Calculated properties

tetragonal Sr2ZnIrO6 (I4/m, #87)
functional: Meep, on r2SCAN with the gap of HSE06
contrast of the mask's dense lines: 100 %
mask's difference in best focus between two pitches: 13.0 nm